1. Ag8Al8Cd15O32Rh (space group I-4, #82): r²SCAN density 6.14 g/cm³, energy above the lowest-energy combination of other phases 132 meV/atom, cohesive energy 4.14 eV/atom
2. LaMgPdSi2 (space group P4/nmm): r2SCAN+rVV10 density 5.43 g/cm³, energy above the lowest-energy combination of other phases 42 meV/atom, cohesive energy 4.78 eV/atom, D(E_F) 0.28 per eV per atom
3. LaZr2N2 (space group Immm): r²SCAN density 6.66 g/cm³, energy above the lowest-energy combination of other phases 84 meV/atom, cohesive energy 6.46 eV/atom, D(E_F) 0.32 per eV per atom
4. CsCl-type CdHo: r²SCAN density 9.08 g/cm³, energy above the lowest-energy combination of other phases -65 meV/atom, D(E_F) 0.81 per eV per atom
5. Ba2MgAsP (space group C2/m): r²SCAN density 4.32 g/cm³, energy above the lowest-energy combination of other phases 0 meV/atom, cohesive energy 3.64 eV/atom
6. Ge2Si2Ti5 (space group Pnma, #62), non-spin-polarized: r²SCAN density 5.24 g/cm³, cohesive energy 5.29 eV/atom, D(E_F) 0.515 per eV per atom
7. C2MgO6Tl2 (space group R-3, #148): r2SCAN+rVV10 density 5.85 g/cm³, energy above the lowest-energy combination of other phases 4 meV/atom, cohesive energy 5.25 eV/atom
8. Au4CaSn12 (space group Im-3, #204): r²SCAN density 8.39 g/cm³, energy above the lowest-energy combination of other phases 41 meV/atom, cohesive energy 3.38 eV/atom, D(E_F) 0.38 per eV per atom
9. FeMgNaO12S3 (space group R3c, #161): r2SCAN+U density 2.82 g/cm³, energy above the lowest-energy combination of other phases -8 meV/atom
10. Pd8Si (space group I4/mmm): r2SCAN+rVV10 density 11.31 g/cm³, energy above the lowest-energy combination of other phases 78 meV/atom, cohesive energy 4.69 eV/atom, D(E_F) 1.10 per eV per atom
11. Au3BaLi2 (space group Cmcm, #63): r2SCAN+rVV10 density 9.51 g/cm³, energy above the lowest-energy combination of other phases 19 meV/atom, cohesive energy 3.40 eV/atom, D(E_F) 0.33 per eV per atom
12. Cu5Si (space group P-62m, #189): r2SCAN+rVV10 density 8.40 g/cm³, energy above the lowest-energy combination of other phases 13 meV/atom, cohesive energy 4.31 eV/atom, D(E_F) 0.31 per eV per atom; vs experiment: Cu5Si (cubic, P4332): density = 7.9 g/cm³
13. BaFeO6Te (space group P312, #149): r2SCAN+U density 5.14 g/cm³, energy above the lowest-energy combination of other phases 13 meV/atom
14. BiO64V15Zn24 (space group Cm, #8): r²SCAN density 5.09 g/cm³, energy above the lowest-energy combination of other phases 15 meV/atom, cohesive energy 4.87 eV/atom
15. zircon-type O4SiZr: r2SCAN+rVV10 density 4.66 g/cm³, energy above the lowest-energy combination of other phases -52 meV/atom, cohesive energy 7.15 eV/atom; vs experiment: density = 4.6 g/cm³ (zircon, 298 K)
16. CaPt (space group Cmcm): r²SCAN density 8.56 g/cm³, energy above the lowest-energy combination of other phases 33 meV/atom, cohesive energy 4.82 eV/atom, D(E_F) 0.13 per eV per atom
17. CHf5N4 (space group R-3m, #166): r²SCAN density 13.54 g/cm³, energy above the lowest-energy combination of other phases 28 meV/atom, cohesive energy 7.61 eV/atom, D(E_F) 0.27 per eV per atom
18. Cd2FeO6Sb (space group R3, #146): r2SCAN+U density 6.69 g/cm³, energy above the lowest-energy combination of other phases -3 meV/atom
19. In15Sb16Sc (space group Cm, #8): r2SCAN+rVV10 density 5.54 g/cm³, energy above the lowest-energy combination of other phases 47 meV/atom, cohesive energy 2.97 eV/atom
20. Ge32PSe31 (space group Pm-3m, #221): r²SCAN density 5.68 g/cm³, energy above the lowest-energy combination of other phases 105 meV/atom, cohesive energy 3.34 eV/atom, D(E_F) 0.12 per eV per atom
21. AsV (space group Cmcm, #63): r²SCAN density 6.39 g/cm³, energy above the lowest-energy combination of other phases -88 meV/atom, cohesive energy 4.43 eV/atom, D(E_F) 0.29 per eV per atom; vs experiment: AsV (Pnma): density = 6.28 g/cm³
22. Bi15GaO56Zr16 (space group R-3m, #166): r²SCAN density 7.34 g/cm³, energy above the lowest-energy combination of other phases 74 meV/atom, cohesive energy 5.84 eV/atom
23. Al2Ru (space group I4/mmm, #139): r²SCAN density 6.27 g/cm³, energy above the lowest-energy combination of other phases 20 meV/atom, cohesive energy 5.25 eV/atom, D(E_F) 0.03 per eV per atom; vs experiment: Al2Ru (Fddd): density = 6.206 g/cm³ (X-ray)
24. P2Se6Zr (space group R3, #146): r2SCAN+rVV10 density 4.25 g/cm³, energy above the lowest-energy combination of other phases -1 meV/atom, cohesive energy 3.84 eV/atom